Simulation summary

Q: What does r²SCAN give for Cs3Eu4YbMo8O32 (P1)?
A: The volumetric mass density is 5.32 g/cc, the formation energy ΔEcp relative to the most competing phases is 11 meV per atom, the crystal binding energy relative to isolated atoms is 5.66 eV per atom and the Fermi-level density of states is 0.52 per eV per atom.

Q: What does evGW0 give for orthorhombic Sr2MgP2 (Cmc21)?
A: The calculated band gap is 2.52 eV.

Task: estimate the r²SCAN result for monoclinic Pr7InNb8O32 (C2).
Answer: average volume per atom 13.4 Å^3/atom

Task: estimate the r²SCAN result for Hf2TlC MAX phase.
Answer: compression modulus 138 GPa

Task: estimate the DD-r2SCANH result for tetragonal LiAlTiO4 (P4322).
Answer: smallest vertical gap relative to the band gap Eg, both from DD-r2SCANH 0.03 eV

Q: What does r²SCAN give for orthorhombic Ba6RhPt2 (Pnnm)?
A: The average volume per atom is 43.3 Å^3/atom.

Task: estimate the r²SCAN result for orthorhombic Nb4AgC2 (Cmcm).
Answer: average volume per atom 14.5 Å^3/atom

Q: What does HSE06, as a correction to r2SCAN+rVV10 give for the (100) surface of Zn2BeO3 (Cmc21) (remark: from the mean of two faces 0.3 eV apart; about 0.6 eV less on a face of like energy)?
A: The HSE06 depth of the valence band maximum below the vacuum level is 7.62 eV and the HSE06 electron affinity of the most stable surface is 3.66 eV.

Q: What does r2SCAN+rVV10 give for monoclinic Co3O2F4 (P21/c)?
A: The magnetic moment is 0.00 μB per atom.

Task: estimate the HSE result for monoclinic Ag2CdSiS4 (Pc).
Answer: magnetic moment 0.00 μB per atom

Q: What does r²SCAN give for orthorhombic NaSn2P3 (Cmc21)?
A: The average volume per atom is 27.1 Å^3/atom.

Task: estimate the r²SCAN result for a (111) slab of monoclinic La4AgO7 (C2/m).
Answer: E_vac − E_VBM 4.71 eV

Q: What does r2SCAN+rVV10 give for Mg3HgSe4 (P-43m)?
A: The average volume per atom is 26.7 Å^3/atom.

Q: What does r²SCAN give for cubic PrYMg4 (F-43m)?
A: The formation energy per atom is -0.12 eV per atom.

Task: estimate the r²SCAN result for tetragonal Ti2Ni2Sn (P42/mnm).
Answer: compression modulus 158 GPa

Task: estimate the r²SCAN result for Gd3NSe3 (Pnma).
Answer: volumetric mass density 7.17 g/cc, formation energy ΔEcp relative to the most competing phases -5 meV per atom and crystal binding energy relative to isolated atoms 5.58 eV per atom

Task: estimate the the study of a defect (r2SCAN, against HSE06's band edges) result for antimony incorporated on the sulfur sublattice in hexagonal β-copper thiocyanate.
Answer: ΔHf of the defect at EF = E_VBM + Eg/2 in its most favorable growth limit 1.87 eV

Q: What does DFT-LDA give for B19 MoIr (Pmma)?
A: The compression modulus is 356 GPa.

Q: What does r²SCAN give for Pt2Cu3 (R-3m)?
A: The average volume per atom is 13.3 Å^3/atom.

Q: What does r²SCAN give for a (10-12) slab of hexagonal YZnAl (P63/mmc)?
A: The surface energy is 1.11 J m⁻².

Q: What does GGA-PBEsol give for a (110) slab of L21 Ni2TiGa (treated as non-magnetic)?
A: The E_vac − EF is 4.37 eV.

Task: estimate the r2SCAN+rVV10 result for monoclinic SrSb2 (C2/m).
Answer: compression modulus 38 GPa

Task: estimate the r2SCAN+rVV10 result for orthorhombic YGaS3 (Cmcm).
Answer: shear modulus G 30 GPa and Young's modulus of elasticity 79 GPa

Q: What does r²SCAN give for orthorhombic La3GaSi3 (Imm2)?
A: The calculated band gap is 0.00 eV.